H interstitial in amorphous In-Ga-O (In:Ga = 1:2), 180-atom sample no. 2
functional: HSE06 (relaxed in HSE06)
remark: a learned potential made the glass; the activation energy is too high, to judge by measurements
long-range diffusion barrier relative to the most stable site, q = +1: 1.34 eV

the gas-phase ion-pair formation e⁻ + BH2(NH3) → BH2⁻ + NH3⁺ + e⁻
functional: PBE0-D3(BJ)//ωB97X-D3(BJ)
remark: not checked against measurements; a ground state's spin is unsure
thermodynamic energy threshold E_thr at 0 K: 11.05 eV

one Au adatom on the S-terminated face of free-standing Janus WSSe monolayer (2H phase)
functional: r²SCAN+rVV10 + spin-orbit coupling
remark: such values missed their lab check
trap level Et − Ev (+/0): 0.14 eV
trap depth Ec − Et (+/0): 1.44 eV
ε(+1/0) vs. vacuum: -5.29 eV
trap level Et − Ev (0/-): 1.67 eV
trap depth Ec − Et (0/-): -0.09 eV
ε(0/-1) vs. vacuum: -3.75 eV

InGaZnO4 in a low-density amorphous state at 5.53 g/cm³, O atom (bonded to 2 In and 2 Zn; 2.95 Å from the defect) at interstitial H (charge -1; as H on metal; nearest metals In at 1.9 Å, In at 2.0 Å, In at 3.6 Å, In at 3.7 Å and In at 3.7 Å)
functional: DFT-r2SCAN
remark: such values missed their lab check; a learned potential made the glass; usually not the lowest form at this charge
¹⁷O quadrupolar coupling constant C_Q: 2.85 MHz
EFG asymmetry parameter η: 0.81